Calculated properties

TM run on MgZnSi2As4 (I-4) finished: electron effective mass = 0.34 m_e
PBEsol run on hexagonal VRuGe (P-6m2, #187) finished: atomic volume = 13.8 Å^3/atom